First-principles data

hexagonal Y3SiN4F in P63mc by diffusion Monte Carlo on cohesion (with LDA's fixed nodes) => atomisation energy per atom calculated with diffusion QMC 6.31 eV/atom
orthorhombic BO in Pnnm by diffusion Monte Carlo on cohesion (with LDA's fixed nodes) => atomisation energy per atom calculated with diffusion QMC 6.37 eV/atom
orthorhombic Li4SbN3 in Ibca by diffusion Monte Carlo on cohesion (with LDA's fixed nodes) => atomisation energy per atom calculated with diffusion QMC 3.44 eV/atom
beta-Mg3As2 in P-3m1 by diffusion Monte Carlo on cohesion (with LDA's fixed nodes) => atomisation energy per atom calculated with diffusion QMC 2.81 eV/atom
monoclinic Cs3SiSe3 in C2/m by diffusion Monte Carlo on cohesion (with LDA's fixed nodes) => atomisation energy per atom calculated with diffusion QMC 3.35 eV/atom
monoclinic BP3O6N2 in C2 by diffusion Monte Carlo on cohesion (with LDA's fixed nodes) => atomisation energy per atom calculated with diffusion QMC 5.41 eV/atom
orthorhombic Si3PCl in Pmn21 by diffusion Monte Carlo on cohesion (with LDA's fixed nodes) => atomisation energy per atom calculated with diffusion QMC 4.13 eV/atom
orthorhombic BSe2 in Pnma by diffusion Monte Carlo on cohesion (with LDA's fixed nodes) => atomisation energy per atom calculated with diffusion QMC 3.91 eV/atom
o-P2O5 by diffusion Monte Carlo on cohesion (with LDA's fixed nodes) => atomisation energy per atom calculated with diffusion QMC 5.09 eV/atom [measured: P4O10 (phase not stated): cohesive energy = 1612.8 kcal/mol (crystalline, atomization enthalpy at 298 K, thermochemical enthalpies)]
CsSrI3 in Cmcm by diffusion Monte Carlo on cohesion (with LDA's fixed nodes) => atomisation energy per atom calculated with diffusion QMC 3.33 eV/atom
wurtzite BeSe by diffusion Monte Carlo on cohesion (with LDA's fixed nodes) => atomisation energy per atom calculated with diffusion QMC 3.96 eV/atom [measured: BeSe (F-43m): cohesive energy = 725 kJ/mol (heats of formation)]
cubic Sc4C3 in I-43d by diffusion Monte Carlo on cohesion (with LDA's fixed nodes) => atomisation energy per atom calculated with diffusion QMC 6.03 eV/atom
monoclinic TeSeO4 in P21 by diffusion Monte Carlo on cohesion (with LDA's fixed nodes) => atomisation energy per atom calculated with diffusion QMC 3.41 eV/atom
zinc-blende BP in F-43m by diffusion Monte Carlo on cohesion (with LDA's fixed nodes) => atomisation energy per atom calculated with diffusion QMC 5.21 eV/atom [measured: cohesive energy = 5.04 eV per atom (heats of formation)]
hexagonal Si2O3F2 in P6mm by diffusion Monte Carlo on cohesion (with LDA's fixed nodes) => atomisation energy per atom calculated with diffusion QMC 5.99 eV/atom
hexagonal Ba3SiSe5 in P63mc by diffusion Monte Carlo on cohesion (with LDA's fixed nodes) => atomisation energy per atom calculated with diffusion QMC 4.41 eV/atom
tetragonal Cs2IF in P4/nmm by diffusion Monte Carlo on cohesion (with LDA's fixed nodes) => atomisation energy per atom calculated with diffusion QMC 3.26 eV/atom
hexagonal antiperovskite Ba3SbN in P63/mmc by diffusion Monte Carlo on cohesion (with LDA's fixed nodes) => atomisation energy per atom calculated with diffusion QMC 3.61 eV/atom
Cs4(CN)Br3 in Aem2 by diffusion Monte Carlo on cohesion (with LDA's fixed nodes) => atomisation energy per atom calculated with diffusion QMC 3.69 eV/atom
SrI2 in Pbca by diffusion Monte Carlo on cohesion (with LDA's fixed nodes) => atomisation energy per atom calculated with diffusion QMC 3.48 eV/atom [measured: cohesive energy = 234.3 kcal/mol (298 K)]
triclinic Sb2B4O5F8 in P1 by diffusion Monte Carlo on cohesion (with LDA's fixed nodes) => atomisation energy per atom calculated with diffusion QMC 5.22 eV/atom
C-type Y2O3 by diffusion Monte Carlo on cohesion (with LDA's fixed nodes) => atomisation energy per atom calculated with diffusion QMC 7.30 eV/atom [measured: cohesive energy = 6.92 eV per atom]
CrVO4-type GaPO4 by diffusion Monte Carlo on cohesion (with LDA's fixed nodes) => atomisation energy per atom calculated with diffusion QMC 5.35 eV/atom
AlBO3 in C2/c by diffusion Monte Carlo on cohesion (with LDA's fixed nodes) => atomisation energy per atom calculated with diffusion QMC 6.56 eV/atom
Y9Sb7O24 in R3m by diffusion Monte Carlo on cohesion (with LDA's fixed nodes) => atomisation energy per atom calculated with diffusion QMC 5.90 eV/atom
Be3SiS5 in P63mc by diffusion Monte Carlo on cohesion (with LDA's fixed nodes) => atomisation energy per atom calculated with diffusion QMC 4.11 eV/atom
triclinic BaC3P3O9NH10 in P-1 by diffusion Monte Carlo on cohesion (with LDA's fixed nodes) => atomisation energy per atom calculated with diffusion QMC 4.59 eV/atom
monoclinic B2As in C2/m by diffusion Monte Carlo on cohesion (with LDA's fixed nodes) => atomisation energy per atom calculated with diffusion QMC 5.16 eV/atom
antifluorite Na2O by diffusion Monte Carlo on cohesion (with LDA's fixed nodes) => atomisation energy per atom calculated with diffusion QMC 3.05 eV/atom [measured: cohesive energy = 3.03 eV per atom (heats of formation)]
LiAsN2 in I-42d by diffusion Monte Carlo on cohesion (with LDA's fixed nodes) => atomisation energy per atom calculated with diffusion QMC 3.85 eV/atom
Ag3HSe2O8 in P-1 by diffusion Monte Carlo on cohesion (with LDA's fixed nodes) => atomisation energy per atom calculated with diffusion QMC 3.23 eV/atom
rhombohedral Y2S3 in R-3c by diffusion Monte Carlo on cohesion (with LDA's fixed nodes) => atomisation energy per atom calculated with diffusion QMC 5.87 eV/atom [measured: Y2S3 (P21/m): cohesive energy = 5.91 eV per atom (heats of formation)]